First-principles data

## trigonal Ti₆O in P3̄1m
r2SCAN meta-GGA results
V_zz(Ti): -2.06 ×10²¹ V/m²
asymmetry parameter of the electric field gradient at Ti: 0.57
absolute value of the nuclear quadrupole coupling constant of titanium: 12.3 MHz
highest NQR transition frequency for Ti: 2.55 MHz
V_zz(O): -0.31 ×10²¹ V/m²
asymmetry parameter of the electric field gradient at O: 0.00

## rhombohedral Co₉ZrSc₂ in R3̄m
r2SCAN meta-GGA results
V_zz(Sc): 0.33 ×10²¹ V/m²
asymmetry parameter of the electric field gradient at Sc: 0.00
absolute value of the nuclear quadrupole coupling constant of scandium: 1.77 MHz
highest NQR transition frequency for Sc: 0.379 MHz
V_zz(Zr): 8.37 ×10²¹ V/m²
asymmetry parameter of the electric field gradient at Zr: 0.00

## orthorhombic V₃AcO₉ in C222₁
r2SCAN meta-GGA results
V_zz(Ac): 18.2 ×10²¹ V/m²
asymmetry parameter of the electric field gradient at Ac: 0.22

## orthorhombic RhCo₂W in Cmcm
r2SCAN meta-GGA results
second-order elastic constant C44: 110 GPa
second-order elastic constant C55: 117 GPa
second-order elastic constant C66: 143 GPa

## orthorhombic CuPt₃Ba₄ in Pmm2
r2SCAN meta-GGA results
interband contribution to ε_2 at 3 eV: 12
interband contribution to ε_2 at 5 eV: 5.0

## hexagonal AlZrPd₂ in P6₃/mmc
r2SCAN meta-GGA results
interband contribution to ε_2 at 0.5 eV: 29
interband contribution to ε_2 at 0.75 eV: 30
interband contribution to ε_2 at 1 eV: 21
interband contribution to ε_2 at 1.25 eV: 14
interband contribution to ε_2 at 1.5 eV: 11
interband contribution to ε_2 at 2 eV: 11

## K4UNb3O12 in Im-3m
r2SCAN+U results
occupation n_4d per Nb atom: 2.5
DOS-weighted average of E − E_VBM over occupied Nb 4d states: -4.30 eV
occupation n_2p per O atom: 4.8
DOS-weighted average of E − E_VBM over occupied O 2p states: -2.97 eV

## tetragonal SnZn₂PtBa in I4mm
r2SCAN meta-GGA results
plasma frequency: 4.22 eV
Fermi-surface rms average of v_F: 6.10 ×10⁵ m/s
interconnect figure of merit ρλ: 19.5 ×10⁻¹⁶ Ω m²
ω_p,min: 4.15 eV
largest intraband plasma frequency: 4.36 eV
resistivity–mean free path product along the best axis: 18.0 ×10⁻¹⁶ Ω m²

## monoclinic Ta₂CrHg₂S₆ in C2/m
r2SCAN+rVV10 results
site-resolved magnetic moment (Cr): 2.45 μ_B
site-resolved magnetic moment (Ta): -0.18 μ_B

## orthorhombic Li₇B₁₈Cl in Amm2
r2SCAN meta-GGA results
r2SCAN band gap without spin-orbit coupling: 1.47 eV

## monoclinic IrEu₂CaO₆ in P2₁/c
r2SCAN meta-GGA results
cell volume per atom: 13.2 Å³/atom

## Rh5SnSi in P4/mmm
r2SCAN meta-GGA results
E_f: -0.40 eV/atom

## tetragonal V₅CdTl₄O₁₅Cl in P4
r2SCAN meta-GGA results
Pugh ratio (K/G): 2.09
v_l: 3.37 km/s
transverse speed of sound: 1.82 km/s
average elastic wave velocity v_m: 2.03 km/s
Debye temperature T_D: 233 K
minimum lattice contribution to the thermal conductivity: 0.58 W/m·K

## Rh5Zn2SnB2 in P4/mbm
r2SCAN meta-GGA results
interband contribution to ε_2 at 3 eV: 13
interband contribution to ε_2 at 5 eV: 8.3

## orthorhombic C₈H₆N₂O₃S in P2₁2₁2₁
r2SCAN+rVV10 results
occupation n_2p per N atom: 2.7
DOS-weighted average of E − E_VBM over occupied N 2p states: -4.50 eV
occupation n_3p per S atom: 2.7
DOS-weighted average of E − E_VBM over occupied S 3p states: -4.73 eV

## tetragonal VNb₄Ta₄ in I4/mmm
r2SCAN meta-GGA results
⟨q_Bader⟩(Ta): -0.12 e
⟨q_Bader⟩(Nb): 0.05 e
⟨q_Bader⟩(V): 0.28 e